Computed values

1. the reaction Al(CH3)2Cl* → Al(CH3)Cl* + CH3* on Al/Co-terminated CoAl(110) precovered with 6.6 Cl per nm², 0.91 nm² cell: rev-vdW-DF2 (remark: the program warned about an electronic state; the layer rearranges into a higher form than its reference, and a lower one may exist) breaking Al-C bond distance at the TS 2.42 Å, ν<sub>imag</sub> of the transition state (magnitude, slab frozen) 62 cm⁻¹, net QTAIM charge on the adsorbate in the transition state -0.03 e, ΔZPE‡ (forward) -0.02 eV
2. α-calcium fluoride, La on the Ca site (La<sub>Ca</sub>), spin magnetic moments of 1 and 0 μB in charge states 0 and -1, respectively, metastable in charge state 0: DD-r2SCAN (remark: such barriers missed their lab check, and real ones can be far lower) classical e⁻ capture barrier (CCD curve crossing, q<sub>initial</sub> = 0) 0.08 eV, ΔE<sub>b</sub> for e⁻ capture (Marcus), initial charge state 0 0.07 eV
3. indium zinc oxide (amorphous, 1 In per 1 Zn), O atom (bonded to 4 In; 2.91 Å from the defect) at an O vacancy holding one H (charge +1; as H on metal; the missing O was bonded to 2 In and 2 Zn; nearest metals Zn at 1.9 Å, In at 2.1 Å, Zn at 2.6 Å, In at 3.0 Å and In at 3.6 Å): DFT-r2SCAN (remark: not checked against measurements; a learned potential made the glass; without the cell's charged background, about 0.2 eV higher per unit of positive charge; with the core hole its sign may differ) initial-state O 1s core-level shift (CLS) from the mean O binding energy in the defect-free film -0.20 eV, ΔE<sub>B</sub>(O 1s, initial state) with respect to the same site in the defect-free cell -0.02 eV
4. scandium and tungsten co-doped o-Hf<sub>0.5</sub>Zr<sub>0.5</sub>O<sub>2</sub> (Pbcn), dopant contents 12.5% Sc and 6.25% W of cation sites, fully relaxed Hf<sub>13</sub>Zr<sub>13</sub>Sc<sub>4</sub>W<sub>2</sub>O<sub>64</sub> supercell, one special quasi-random structure: DFT-PBEsol (remark: not checked against measurements) total energy difference with respect to the polar Pca2_1 polymorph 47.5 meV per formula unit
5. amorphous In-Ga oxide (In:Ga = 1:1), O atom (neighbours Ga at 2.00 Å (which has 5 O), In at 2.09 Å (5 O), In at 2.13 Å (6 O)), defect-free, quenched sample 7: LAK ΔSCF on r2SCAN geometries (remark: not checked against measurements; a learned potential made the glass) E<sub>B</sub>(O 1s) − ⟨E<sub>B</sub>(O 1s, defect-free film)⟩ -0.45 eV
6. cation-codoped polar orthorhombic ZrO<sub>2</sub> containing Mg (3.12% of cation sites) and Mo (3.12% of cation sites), fully relaxed, one Zr<sub>30</sub>MgMoO<sub>64</sub> SQS, uniform switching through the tetragonal P4_2/nmc structure: r2SCAN+rVV10 mean distance moved by the anions relative to the cations 0.561 Å, Z* of an anion averaged over its travel -1.98 e
7. yttrium in place of an titanium atom in amorphous Ti<sub>42</sub>Si<sub>8</sub>N<sub>50</sub>, site average: DFT-r2SCAN (remark: not checked against measurements; a learned potential made the glass; some hops differ from the host atom's; sites were chosen for an easy hop of the host's atom) defect-pair binding energy with a neighbouring V_Ti (positive: attractive, negative: repulsive) 0.26 eV
8. amorphous GeSe2, reaction Ge-Se + HBr → Ge-Br + H-Se of one molecule with one Ge-Se bond, at the bond with the lowest transition state found: r2SCAN on r2SCAN+rVV10 geometries (remark: barely checked against measurements; a learned potential made the glass; probably about 0.2 eV too low, to judge by coupled cluster on molecules) activation barrier ΔE‡ referenced to the molecule's most stable precursor state at the bond 0.62 eV
9. the aqueous cleavage of the Ge-Si bond of GeH2-Si on an edge of a ten-atom cage cut from silicon and capped with H, as on a (100) face, with Si elsewhere (a cluster model of SiGe) by water, 3 further explicit waters, in pure water, direct path with no adduct: ωB97M-V/SMD//B3LYP-D4 (remark: this method missed its lab check; no saddle was found, so a constrained structure stands in for it) G<sub>rel</sub> of the first TS (Ge-O forming, Ge-Si breaking) at 25 °C, referenced to the free reactants 172.8 kJ mol⁻¹
10. dinickel silicide (Pnma, #62), Pd impurity, chemical-potential range limited by precipitation of the pure elements or by vacancies forming spontaneously, without other compounds as competing phases: PBEsol on r2SCAN geometries (remark: not checked against measurements; this route is in doubt) equilibrium activation energy for diffusion by the interstitial mechanism, relative to its most stable site (Ni-rich limit) 4.40 eV, equilibrium activation energy for diffusion by the interstitial mechanism, relative to its most stable site (Si-rich limit) 5.31 eV
11. TiN (Fm-3m), Re migration by the interstitial mechanism: DFT-r2SCAN q<sub>Bader</sub>(Re) at the transition state 0.34 e, transition-state rhenium magnetic moment 0 μB, defect relaxation volume in the saddle-point configuration 27.3 Å³, minimum Re-N distance at the transition state 1.97 Å, minimum Re-Ti distance at the transition state 2.19 Å
12. amorphous InGaZnO<sub>4</sub> cooled from the melt at 3 K/ps, In atom (bonded to 6 O at 2.12 to 2.24 Å), no defects, quench #6: LAK on r2SCAN geometries (remark: such values missed their lab check, which had only other elements; a learned potential made the glass; the sign means little, as η is near 1) quadrupole coupling constant C_Q of ¹¹⁵In 85 MHz
13. In-Ga-Zn oxide (amorphous, 4:2:3 metal atomic ratio), O vacancy with one H 3.1 Å away (charge 0; as H on metal; the missing O was bonded to 1 In, 1 Ga and 2 Zn; the metals nearest to the vacant site are Zn at 1.9 Å, In at 2.2 Å, In at 2.4 Å, Ga at 2.7 Å and Ga at 3.4 Å): DFT-HSE06 (remark: not checked against measurements; a learned potential made the glass; it may ionize in a larger cell) energy of charge state q minus the mean energy of states q−1 and q+1 (q is never stable when positive) 1.19 eV
14. Al<sub>3</sub>Ir (P6<sub>3</sub>/mmc, #194), rearranged defect that started as Cl on the Ir site: PBEsol + defect scattering theory (remark: not checked against measurements; the lattice has imaginary phonons in one or more functionals; may not be converged with the cell's size; a host atom left its site as it relaxed; may depend on the cell's size) direction-averaged residual resistivity per atomic percent in the dilute limit 130 μΩ cm per at.%
15. Hf<sub>0.5</sub>Zr<sub>0.5</sub>O<sub>2</sub>:Ba (Pca2₁, 3.12% cation-site substitution, 1.56% of O sites vacant for charge balance), in-plane lattice fixed to the polar phase's (111) plane at -1% biaxial strain, most stable orientation of this phase, one Zr<sub>16</sub>Hf<sub>15</sub>BaO<sub>63</sub> special quasirandom structure: DFT (LDA) (remark: not checked against measurements) relative energy (polar Pca2_1 film = 0) 0.0 meV per formula unit
16. In-Ga-Zn oxide (amorphous, 2:1:2 metal atomic ratio), Zn atom (bonded to 4 O; 3.97 Å from the defect) at an O vacancy (charge +2; the missing O was bonded to 1 In, 1 Ga and 1 Zn; nearest metals Zn at 2.7 Å, Zn at 2.7 Å, Ga at 2.8 Å, In at 3.1 Å and Ga at 3.6 Å): DFT-r2SCAN (remark: such values missed their lab check; a learned potential made the glass; includes a lasting rearrangement of the glass) electric quadrupole interaction constant C_Q(⁶⁷Zn) -13.6 MHz, η (EFG) 0.59
17. 4H-SiC (P63mc) doped with cadmium to 1.3×10²¹ cm⁻³ (2.78% of the carbon sites), neutral dopant in a periodic supercell, hexagonal site with 4 Si neighbors, undoped r2SCAN lattice parameters, 3m site symmetry, without SOC: LAK on r2SCAN geometries (remark: not checked against measurements; another form is close in energy, and other methods may prefer it) theoretical mean energy of the third-lowest minority-spin impurity band in the gap (above the valence band edge) 2.58 eV, theoretical bottom of the third-lowest minority-spin impurity band in the gap (above the valence band edge) 2.23 eV, theoretical top of the third-lowest minority-spin impurity band in the gap (above the valence band edge) 2.83 eV, filling of the third-lowest minority-spin impurity band in the gap 10 %, share on Cd of the third-lowest minority-spin impurity band in the gap 27 %, share on Cd's neighbors of the third-lowest minority-spin impurity band in the gap 29 %
18. tetragonal (P42/nmc) Hf0.5Zr0.5O2 with Al on 6.25% of the cation sites and Cl on 3.12% of the anion sites, stress-free, one quasi-random Hf15Zr15Al2O62Cl2 cell: DFT (LDA) (remark: the same calculation in r2SCAN+rVV10 missed its lab check; the cell is held, and may deform if free) one third of the trace of the static dielectric tensor at fixed strain 60.8, lowest eigenvalue of the clamped static dielectric tensor 19.8, intermediate principal low-frequency dielectric constant at constant strain, ionic plus electronic 57.7, maximum principal static dielectric constant, strain-clamped 104.9
19. 2H-molybdenum disulfide (P6<sub>3</sub>/mmc, #194), C–Re defect pair (C<sub>S</sub>–Re<sub>Mo</sub>), 2H polytype, at the measured lattice, charge +1, atom: Re with 1 C at 2.01 Å and 5 S at 2.39 to 2.40 Å, part of the defect: PBEsol ΔSCF on r2SCAN geometries (remark: such values missed their lab check, which had only other elements; the frozen core may make Re's shifts too large) Re 4f core-level shift with respect to Re_Mo in the +1 charge state -0.18 eV
20. Be-doped rock-salt MgO (6 Be replacing Mg in 16 formula units), space group P1, single quasi-random configuration, relaxed stress-free cell: HSE06 on r2SCAN+rVV10 geometries (remark: not checked against measurements; the rock-salt cell is probably only metastable; the rock-salt cell is far from its ideal form) theoretical E<sub>gap</sub> 5.4 eV
21. Mg3CdTe4 (P-43m), Ge on Te's site, an ordered alloy: DD-RSH-CAM shortest Ge–Te bond length, q = +4 2.76 Å, Ge displacement from the ideal lattice site, charge state +4 2.34 Å, shortest Ge–Cd bond length, q = +2 2.57 Å, Ge displacement from the ideal lattice site, charge state +2 2.32 Å, shortest Ge–Cd bond length, q = +1 2.91 Å, Ge displacement from the ideal lattice site, charge state +1 0.09 Å
22. interstitial O in amorphous Ga-Zn oxide (Ga:Zn = 1:2), Fermi level at the conduction band minimum, against ½O2: HISS (remark: a learned potential made the glass; not checked against measurements, and a related check on crystals missed) formation energy standard deviation among defect sites, charge 0 0.34 eV, formation energy standard deviation among defect sites, charge -2 0.31 eV
23. single Ge atom adsorbed on a suspended 2H-MoTe<sub>2</sub> monolayer: DFT-HSE06 (remark: a charge is only barely stable) favoured charge state q for E<sub>F</sub> in the middle of the gap 0.00 e, highest accessible stable charge state q 2 e, lowest stable charge state -1 e
24. hexagonal lanthanum oxide, Fe on the La site (Fe<sub>La</sub>), charge 0, spin 5/2, about C3v symmetry, nucleus: La with 7 O at 2.37 to 2.77 Å, 3.93 Å from the atom with the most spin, mean of 6 alike: DFT-HSE06 (remark: hardly checked against measurements for such a metal; the isotropic part lacks core polarization) smallest-magnitude principal value of the HFC tensor A(¹³⁹La) 2.21 MHz, middle eigenvalue of the ¹³⁹La hyperfine interaction tensor (ordered by absolute value) 2.39 MHz, eigenvalue of the ¹³⁹La hyperfine interaction tensor with the largest absolute value 3.78 MHz
25. gallium zinc oxide (amorphous, 5 Ga per 1 Zn), Ga atom (with a share of the trapped electrons; neighbours O at 1.83, 1.88 and 1.93 Å; nearest metal Ga at 2.45 Å; 1.48 Å from the defect) at an O vacancy with one H 2.1 Å away (charge -1; as H on metal; the missing O was bonded to 3 Ga; the metals nearest to the vacant site are Ga at 1.5 Å, Ga at 1.6 Å, Ga at 2.1 Å, Ga at 3.2 Å and Zn at 3.3 Å): DFT-r2SCAN (remark: a learned potential made the glass; metals trap two of the electrons) n<sub>s</sub>(defect) − n<sub>s</sub>(no defect) within the same atom's sphere 0.08
26. sphalerite (zinc sulfide), W in an interstitial position (W<sub>i</sub>): DD-RSH-CAM (remark: a lower state may be missing; spin-orbit coupling matters here, and is left out; less sure for a partly filled d or f shell; this method missed its lab check) E(+2/+3) - E<sub>VBM</sub> 1.51 eV, E<sub>CBM</sub> - E(+2/+3) 2.58 eV, E(+1/+2) - E<sub>VBM</sub> 2.38 eV, E<sub>CBM</sub> - E(+1/+2) 1.71 eV, E(0/+1) - E<sub>VBM</sub> 3.25 eV, E<sub>CBM</sub> - E(0/+1) 0.85 eV
27. In-Ga-Zn oxide (amorphous, 2:3:1 metal atomic ratio), O atom (bonded to 1 In and 2 Ga; 2.91 Å from the defect) at an O vacancy (charge +2; the missing O was bonded to 1 In and 2 Ga; nearest metals Ga at 1.9 Å, Ga at 2.3 Å, In at 2.5 Å, In at 3.0 Å and Ga at 3.2 Å): DFT-r2SCAN (remark: not checked against measurements; a learned potential made the glass; without the cell's charged background, about 0.2 eV higher per unit of positive charge; with the core hole its sign may differ) initial-state O 1s core-level shift (CLS) from the mean O binding energy in the defect-free film -0.06 eV, ΔE<sub>B</sub>(O 1s, initial state) with respect to the same site in the defect-free cell 0.34 eV
28. gallium zinc oxide (amorphous, 1 Ga per 1 Zn), Ga atom (bonded to 4 O; 3.06 Å from the defect) at interstitial H (charge -1; as H on metal; nearest metals Zn at 1.6 Å, Zn at 1.8 Å, Ga at 3.1 Å, Ga at 3.1 Å and Zn at 3.3 Å): DFT-r2SCAN (remark: such values missed their lab check; a learned potential made the glass; usually not the lowest form at this charge) ⁷¹Ga quadrupole coupling constant (C_Q) -15.9 MHz, η (EFG) 0.41
29. GaAlSb<sub>2</sub> (P-4m2, #115), Zn in an interstitial position (Zn<sub>i</sub>), ordered structure, atoms exchanged with the bulk elements: DFT-HSE06 (remark: a lower state may be missing; not checked against measurements) defect formation energy at mid-gap 1.43 eV, favored charge state for the Fermi level at the gap center 1 e, formation energy (charge +1, Fermi level at VBM) 0.89 eV, formation energy (charge 0, Fermi level at VBM) 1.78 eV
30. indium gallium oxide (amorphous, 2 In per 1 Ga), In atom (bonded to 6 O; to 5 O without the defect; 2.70 Å from the defect) at interstitial H (charge +1; as a hydroxyl; nearest metals Ga at 2.4 Å, In at 2.6 Å, Ga at 2.7 Å, In at 2.7 Å and Ga at 2.8 Å): DFT-r2SCAN (remark: not checked against measurements; a learned potential made the glass; without the cell's charged background, about 0.2 eV higher per unit of positive charge; with the core hole its sign may differ) initial-state In 1s core-level shift (CLS) from the mean In binding energy in the defect-free film 0.24 eV, ΔE<sub>B</sub>(In 1s, initial state) with respect to the same site in the defect-free cell 0.28 eV
31. diffusion of the pair of substitutional Al and a vacancy on Ta sites along the (11-22) twin boundary in WC-type TaN: DFT-r2SCAN (remark: not checked against measurements; not relaxed in its magnetic state) E<sub>seg</sub> relative to the same defect in bulk TaN (negative = bound) -2.91 eV
32. AlCl₃* on Al-terminated θ-CuAl₂(001) with 2.2 acac/nm², 1.83 nm² cell, acac: acetylacetonate: r2SCAN+rVV10//rev-vdW-DF2 (remark: the same calculation in rev-vdW-DF2 missed its lab check on clean surfaces; the surface itself rearranges; the layer rearranges into a lower form than its reference) adsorption energy, with more negative values meaning stronger binding -1.76 eV